Relaxed structures from a DFT study of Al on In's site near the interface of amorphous Al2O3 on amorphous In3GaZn2O8

They can include metastable forms and reference structures, such as a clean host or a free molecule. Learned potentials proposed many of the starting structures, and made any amorphous part.

A periodic cell (Al53Ga10In29O158Zn20, charge -1, net moment 1 μB), relaxed in HSE06:
270
Lattice="11 0 0 0 11 0 0 0 26.1985" pbc="T T T"
O 7.589 9.523 0.216
O 0.335 10.062 0.154
In 8.207 3.559 0.352
O 5.514 7.214 0.582
In 2.575 3.706 0.689
Zn 3.649 0.327 0.772
Zn 7.393 0.366 1.02
O 9.285 5.127 1.007
Ga 5.716 5.317 1.02
In 9.42 9.059 1.035
O 5.979 3.204 1.109
In 3.437 7.462 1.069
O 1.295 7.713 1.101
O 3.856 5.211 1.41
In 0.119 5.991 1.393
Zn 10.977 2.3 1.635
O 9.065 2.203 1.654
O 3.247 9.669 1.72
O 3.286 2.007 1.946
Zn 1.305 9.789 1.935
O 5.944 0.208 2.347
O 1.007 3.862 2.259
O 9.435 7.461 2.34
O 8.842 10.554 2.442
O 0.808 0.731 2.63
O 6.539 5.657 2.698
Zn 8.479 5.689 2.695
In 5.351 2.157 2.771
O 3.845 7.238 3.113
Zn 4.107 5.177 3.439
Ga 2.308 1.478 3.492
Zn 8.841 2.703 3.5
O 0.526 6.431 3.545
O 0.194 9.372 3.576
In 4.178 9.367 3.575
Ga 10.188 10.972 3.656
O 7.144 1.977 3.987
O 9.414 4.469 4.014
Ga 10.177 7.686 4.053
O 6.094 8.917 4.094
In 7.17 10.694 4.1
O 4.711 3.505 4.219
O 3.528 0.295 4.265
In 0.614 4.366 4.284
Zn 2.252 7.036 4.262
In 6.458 6.9 4.495
O 10.06 1.546 4.6
O 2.599 5.201 4.798
O 1.756 2.51 4.935
O 8.527 7.162 4.936
O 2.828 8.667 5.173
Zn 1.105 9.482 5.349
O 8.953 10.199 5.264
O 6.882 4.974 5.637
In 6.301 2.871 5.668
O 10.834 8.033 5.835
Zn 4.346 0.4 6.014
O 6.36 0.42 5.981
O 4.968 6.843 5.962
In 8.957 4.857 6.09
In 3.096 3.792 6.173
O 0.112 4.777 6.274
In 9.109 1.025 6.393
Zn 1.046 1.616 6.593
O 4.499 2.271 6.601
In 8.92 8.375 6.768
O 1.017 10.669 6.825
O 8.061 2.922 6.853
Zn 0.337 6.518 7.047
In 3.787 8.122 7.001
Zn 5.781 5.555 7.133
O 4.338 10.133 7.544
O 10.458 2.084 7.621
O 9.338 6.344 7.589
O 7.116 8.656 7.689
O 2.114 2.727 7.861
O 4.172 4.623 7.932
O 1.719 7.733 7.858
In 6.479 10.654 7.992
O 8.416 0.306 8.204
Ga 0.841 9.472 8.183
In 4.091 2.5 8.643
O 10.163 8.933 8.655
In 8.192 2.215 8.945
O 6.588 5.734 8.851
O 4.351 7.725 9.031
O 6.128 1.753 9.073
In 0.376 2.972 9.189
Zn 8.537 5.651 9.193
In 6.53 7.807 9.514
O 9.263 3.896 9.738
In 3.962 9.82 9.689
In 4.563 5.474 9.848
Zn 1.961 7.548 9.837
O 1.829 9.669 9.752
O 3.654 0.891 9.954
O 6.032 9.829 10.123
O 0.093 1.175 10.404
Ga 9.954 8.299 10.371
O 1.559 4.019 10.479
O 8.417 7.279 10.468
Zn 1.859 0.502 10.623
O 4.397 3.446 10.613
Zn 5.472 1.699 10.891
O 0.303 7.142 10.852
O 2.98 6.435 11.03
O 8.455 1.572 11.094
O 5.823 6.469 11.23
Al 9.871 0.584 11.51
Ga 2.833 3.207 11.597
O 9.868 9.76 11.667
In 8.928 3.451 11.803
O 3.721 9.447 11.926
In 1.182 5.556 11.97
Zn 5.732 10.154 12.147
O 2.271 1.578 12.255
Zn 7.593 6.75 12.255
In 4.402 7.408 12.331
O 5.61 1.004 12.603
O 10.7 3.968 12.579
O 7.802 4.818 12.801
O 2.807 4.421 12.935
O 6.2 8.458 12.893
O 10.274 1.062 13.201
Ga 9.992 9.022 13.398
Ga 1.048 1.476 13.59
O 8.702 7.724 13.603
In 2.589 9.439 13.677
O 0.679 8.466 13.88
O 0.695 5.76 14.064
O 3.387 7.511 14.058
Ga 6.084 1.653 14.247
O 5.622 3.562 14.261
Al 7.305 4.144 14.342
Al 10.936 4.222 14.287
O 7.858 2.402 14.386
Zn 3.88 4.334 14.444
O 1.608 0.027 14.551
In 7.146 8.72 14.679
O 0.956 2.871 14.763
O 6.554 10.721 14.808
O 9.487 9.988 14.934
Al 0.737 7.146 15.061
In 9.239 1.076 15.259
O 9.575 4.426 15.393
O 7.277 5.57 15.473
O 3.151 9.37 15.772
O 4.095 5.763 15.924
Al 3.678 7.622 15.883
O 10.197 7.288 15.975
O 5.667 7.691 15.98
O 5.372 1.572 16.063
Al 8.961 5.987 16.061
O 3.074 3.521 16.281
O 1.96 6.87 16.258
Al 1.931 10.538 16.284
Al 9.792 9.007 16.414
Al 6.287 0.125 16.504
Al 5.775 5.882 16.48
Al 1.278 2.647 16.555
O 10.45 2.074 16.708
Al 2.44 5.192 16.728
O 8.086 8.526 16.672
O 7.993 0.417 16.913
O 2.116 1.155 16.903
O 0.37 9.752 16.933
Al 4.6 2.872 16.993
O 0.741 4.344 17.03
Al 9.813 3.672 17.275
O 5.737 4.214 17.308
O 5.546 9.842 17.439
Al 6.557 8.278 17.538
O 8.919 5.256 17.683
O 8.081 2.955 17.79
O 3.888 7.751 17.891
O 6.636 6.443 18.012
Al 7.287 4.497 18.157
O 2.639 10.285 18.232
Al 7.986 1.332 18.406
Al 4.114 9.409 18.355
O 4.21 2.073 18.492
O 2.595 5.32 18.478
Al 2.569 1.161 18.741
Al 0.883 9.675 18.677
O 1.471 2.618 18.786
Al 2.715 6.987 18.966
O 6.491 0.688 19.127
O 10.254 3.553 19.12
Al 1.119 4.412 19.078
O 1.35 8.052 19.161
O 10.171 9.16 19.234
O 6.836 8.573 19.283
O 9.367 0.974 19.429
O 0.08 5.822 19.424
O 0.825 0.268 19.541
Al 10.924 1.921 19.526
Al 7.229 6.848 19.74
O 7.5 4.797 19.903
Al 9.46 5.099 19.878
Al 10.68 7.496 19.896
Al 5.087 1.602 19.985
O 8.947 6.87 20.03
O 4.538 9.41 20.14
Al 6.382 10.04 20.295
Al 9.499 10.41 20.256
O 3.355 0.932 20.428
O 3.43 6.832 20.565
O 1.828 4.363 20.91
O 5.93 6.446 20.896
O 5.917 2.891 20.973
O 7.984 10.266 21.049
O 0.468 1.956 21.26
Al 6.13 4.687 21.343
Al 4.826 7.819 21.31
O 5.588 0.423 21.358
Al 0.98 0.246 21.467
O 2.08 9.86 21.521
Al 3.794 10.522 21.486
O 9.847 4.68 21.574
O 0.154 7.484 21.605
Al 2.937 5.543 21.651
O 10.437 10.449 21.716
O 6.165 8.857 21.953
Al 1.368 3.149 22.105
O 4.351 4.615 22.205
Al 6.51 1.735 22.313
Al 1.697 8.201 22.379
Al 0.092 5.798 22.488
O 3.617 8.327 22.581
Al 7.545 9.644 22.643
O 8.169 2.349 22.671
O 7.175 4.908 22.837
O 1.865 6.346 22.796
O 2.755 2.476 23.027
Al 8.834 4.183 22.956
O 0.597 4.085 23.337
O 3.987 10.965 23.272
O 1.043 0.466 23.407
O 8.962 8.941 23.427
Al 10.434 10.024 23.405
O 7.008 0.137 23.534
Al 4.141 3.456 23.533
O 5.583 2.447 23.68
O 9.744 5.928 23.685
O 0.734 8.851 23.832
Al 2.671 0.91 23.894
O 4.973 6.466 24.035
Al 8.554 1.571 24.239
Al 6.527 5.822 24.235
Al 4.127 7.938 24.21
Al 9.197 7.417 24.369
Al 5.411 10.833 24.351
O 9.828 0.357 24.509
O 9.33 3.4 24.581
O 7.511 7.189 24.822
O 5.363 9.13 24.797
Al 0.068 3.817 24.98
Al 0.527 0.6 25.325
O 3.994 3.413 25.307
O 2.784 8.058 25.318
O 2.331 0.637 25.558
O 7.45 1.8 25.62
Al 5.641 2.531 25.597
O 6.598 4.712 25.597
Al 0.989 8.417 25.594
O 10.241 7.77 25.726
O 5.104 0.803 25.768
Al 6.522 8.284 25.841
O 0.387 2.293 25.864
O 1.033 4.902 25.975

A periodic cell (Al52Ga10In30O158Zn20), relaxed in r2SCAN:
270
Lattice="11 0 0 0 11 0 0 0 26.1985" pbc="T T T"
O 7.554 9.49 0.222
O 0.341 10.079 0.183
In 8.242 3.525 0.401
O 5.544 7.169 0.616
In 2.56 3.733 0.656
Zn 3.624 0.343 0.766
Zn 6.989 0.262 0.82
O 9.239 5.179 0.997
Ga 5.728 5.273 1.04
In 3.462 7.45 1.083
O 1.317 7.746 1.135
In 9.411 9.122 1.051
O 5.98 3.188 1.152
O 3.859 5.211 1.423
In 0.093 6.042 1.386
Zn 0.043 2.38 1.631
O 9.171 2.234 1.708
O 3.271 9.681 1.712
O 3.292 2.023 1.925
Zn 1.337 9.736 1.942
O 1.045 3.933 2.257
O 5.861 0.127 2.403
O 9.441 7.492 2.355
O 8.847 10.544 2.527
O 0.852 0.767 2.594
O 6.542 5.622 2.728
Zn 8.48 5.712 2.713
In 5.324 2.127 2.802
O 3.908 7.267 3.138
Zn 4.115 5.195 3.437
Ga 10.292 0.051 3.549
Ga 2.339 1.512 3.483
Zn 8.863 2.7 3.536
In 4.264 9.441 3.542
O 0.558 6.483 3.557
O 0.232 9.412 3.591
O 7.147 1.963 3.949
O 9.444 4.475 4.004
Ga 10.19 7.718 4.065
In 7.257 10.695 4.119
O 4.695 3.522 4.236
O 6.14 8.932 4.178
O 3.598 0.373 4.264
In 0.646 4.42 4.288
Zn 2.289 7.101 4.264
In 6.44 6.893 4.503
O 10.052 1.498 4.629
O 2.624 5.26 4.807
O 1.76 2.546 4.901
O 8.544 7.109 4.938
O 2.868 8.745 5.164
Zn 1.118 9.507 5.368
O 8.923 10.12 5.425
O 6.867 4.982 5.645
In 6.322 2.858 5.656
O 10.854 8.049 5.836
Zn 4.399 0.416 6.027
O 6.427 0.461 6.02
O 4.956 6.841 5.991
In 3.149 3.815 6.145
In 8.969 4.916 6.057
O 0.136 4.814 6.289
In 9.191 0.933 6.472
Zn 1.069 1.639 6.543
O 4.526 2.284 6.606
O 8.102 2.936 6.78
In 8.906 8.378 6.78
O 0.936 10.698 6.84
Zn 0.377 6.548 7.034
In 3.82 8.181 7.008
Zn 5.768 5.547 7.147
O 10.483 2.196 7.512
O 9.355 6.375 7.586
O 4.356 10.187 7.558
O 7.104 8.677 7.742
O 2.14 2.764 7.775
O 1.744 7.762 7.834
O 4.174 4.633 7.964
In 6.521 10.699 8.05
Ga 0.829 9.471 8.193
O 8.477 0.381 8.38
In 4.089 2.491 8.664
O 10.153 8.918 8.673
In 8.163 2.39 8.829
O 6.582 5.719 8.858
O 6.116 1.768 8.998
In 0.43 3.089 9.079
O 4.323 7.791 9.064
Zn 8.525 5.683 9.16
In 6.505 7.829 9.559
O 9.344 3.971 9.672
In 3.948 9.908 9.728
Zn 2.055 7.529 9.809
O 1.789 9.648 9.778
O 3.486 0.935 9.899
In 4.583 5.423 9.899
O 0.021 1.3 10.201
O 6.043 9.891 10.153
Ga 10.008 8.122 10.336
O 1.712 3.948 10.432
Zn 1.714 0.523 10.537
O 8.414 7.208 10.472
O 4.524 3.396 10.649
O 0.368 6.966 10.722
Zn 5.894 1.879 10.935
O 8.036 1.878 11.036
O 3.037 6.428 11.054
O 5.848 6.478 11.236
In 9.555 0.473 11.317
Ga 2.926 3.036 11.58
In 8.974 3.591 11.747
O 9.84 9.47 11.683
O 3.735 9.458 11.928
In 1.296 5.471 11.956
O 2.173 1.47 12.222
Zn 5.681 10.219 12.204
Zn 7.591 6.747 12.276
In 4.443 7.432 12.357
O 10.757 3.974 12.542
O 5.532 1.07 12.589
O 7.78 4.833 12.799
O 6.259 8.508 12.847
O 2.856 4.289 12.897
O 10.149 1.125 13.25
Ga 9.969 8.876 13.448
Ga 0.958 1.447 13.571
O 8.687 7.569 13.699
In 2.556 9.451 13.658
O 0.686 8.397 13.853
O 0.794 5.705 14.079
O 3.38 7.514 14.053
Ga 6.042 1.685 14.247
O 5.606 3.587 14.254
Al 7.304 4.143 14.349
Al 10.944 4.21 14.275
O 7.813 2.398 14.415
Zn 3.861 4.335 14.447
O 1.507 10.995 14.544
O 0.944 2.846 14.746
In 7.145 8.711 14.691
O 6.509 10.711 14.773
O 9.436 9.918 14.921
Al 0.759 7.107 15.066
In 9.211 1.056 15.258
O 9.55 4.436 15.334
O 7.247 5.571 15.467
O 3.139 9.385 15.751
O 4.077 5.761 15.909
Al 3.675 7.635 15.885
Al 8.94 6.004 16.022
O 10.221 7.272 15.976
O 5.65 7.695 15.971
O 5.333 1.566 16.053
O 3.052 3.517 16.274
O 1.965 6.889 16.284
Al 1.902 10.536 16.272
Al 9.785 8.978 16.435
Al 6.25 0.115 16.475
Al 1.263 2.639 16.537
Al 5.756 5.875 16.475
O 10.435 2.068 16.71
Al 2.424 5.19 16.717
O 8.084 8.471 16.689
O 7.96 0.385 16.902
O 2.108 1.149 16.89
O 0.352 9.752 16.932
Al 4.577 2.87 16.991
O 0.718 4.342 17.011
Al 9.795 3.671 17.264
O 5.716 4.208 17.305
O 5.534 9.839 17.437
Al 6.541 8.27 17.546
O 8.898 5.252 17.646
O 8.06 2.939 17.773
O 3.888 7.755 17.89
O 6.607 6.439 18.018
Al 7.274 4.488 18.145
O 2.628 10.281 18.235
Al 7.964 1.315 18.395
Al 4.106 9.412 18.367
O 4.197 2.067 18.492
O 2.587 5.31 18.469
Al 2.556 1.156 18.735
Al 0.872 9.667 18.675
O 1.455 2.611 18.78
Al 2.709 6.98 18.957
O 6.477 0.676 19.142
O 10.23 3.548 19.114
Al 1.113 4.405 19.073
O 1.343 8.046 19.165
O 10.154 9.149 19.229
O 6.832 8.577 19.291
O 9.345 0.96 19.423
O 0.07 5.812 19.425
O 0.808 0.259 19.541
Al 10.901 1.914 19.515
Al 7.221 6.846 19.738
O 7.495 4.781 19.897
Al 9.449 5.086 19.886
Al 10.67 7.488 19.898
Al 5.073 1.6 19.988
O 8.937 6.86 20.038
O 4.533 9.406 20.152
Al 6.378 10.043 20.301
Al 9.482 10.397 20.259
O 3.338 0.93 20.435
O 3.426 6.827 20.559
O 1.828 4.353 20.9
O 5.928 6.44 20.902
O 5.912 2.881 20.979
O 7.974 10.262 21.07
O 0.443 1.949 21.258
Al 6.132 4.679 21.33
Al 4.821 7.814 21.309
O 5.573 0.415 21.376
Al 0.962 0.238 21.454
O 2.072 9.857 21.535
Al 3.786 10.521 21.491
O 9.841 4.673 21.585
Al 2.935 5.535 21.644
O 0.144 7.48 21.613
O 10.425 10.432 21.722
O 6.157 8.841 21.981
Al 1.362 3.137 22.089
O 4.351 4.613 22.208
Al 6.506 1.723 22.313
Al 1.692 8.193 22.383
Al 0.094 5.792 22.494
O 3.613 8.311 22.589
O 8.169 2.325 22.68
Al 7.547 9.621 22.66
O 7.177 4.884 22.833
O 1.868 6.338 22.799
O 2.752 2.456 23.01
Al 8.829 4.145 22.954
O 0.611 4.077 23.33
O 3.977 10.949 23.293
O 1.017 0.458 23.42
Al 10.438 10.025 23.419
Al 4.131 3.441 23.521
O 8.964 8.928 23.464
O 7.011 0.118 23.563
O 5.576 2.427 23.689
O 9.777 5.909 23.726
O 0.734 8.842 23.849
Al 2.649 0.898 23.88
O 4.975 6.443 24.082
Al 6.527 5.773 24.238
Al 4.118 7.915 24.213
Al 8.551 1.552 24.255
Al 9.212 7.397 24.4
Al 5.402 10.81 24.353
O 9.825 0.348 24.549
O 9.331 3.382 24.594
O 7.522 7.13 24.842
O 5.353 9.107 24.822
Al 0.06 3.854 24.968
Al 0.526 0.618 25.347
O 3.987 3.4 25.304
O 2.785 8.045 25.334
O 2.343 0.636 25.555
O 7.453 1.798 25.645
Al 5.668 2.591 25.593
O 6.565 4.613 25.577
Al 0.995 8.42 25.607
O 5.177 0.778 25.823
O 10.244 7.772 25.772
Al 6.518 8.224 25.832
O 0.441 2.335 25.862
O 1.012 4.96 25.962
